copper at an interfacial interstitial position in the NiGe(001)/Ge(001) contact (1.03×10¹⁴ per cm²) was studied in DFT-HSE06 (remark: another sort of site lies lower; the contact is strongly strained; an idealized interface; the same calculation in r2SCAN failed its lab check), where its energy change on moving the impurity from bulk germanium to the interface equals -1.89 eV, its interfacial segregation energy relative to bulk NiGe equals -1.34 eV and its impurity energy in bulk NiGe relative to bulk germanium equals -0.55 eV.